Computed values

cubic double perovskite Ba<sub>2</sub>YMoO<sub>6</sub>, Sc at the Y position (ScY), 1 in 4 by r2SCAN meta-GGA => a-axis length 8.341 Å, mean distance between the dopant and its 6 nearest neighbours 2.153 Å, per-atom volume change ΔV/V<sub>0</sub> -1.795 %
Ti<sub>4</sub>Ag<sub>3</sub> (space group I4/mmm) by PET-OMat-S (machine-learned potential) (remark: without LO-TO splitting) => highest Γ-point phonon frequency 280 cm^-1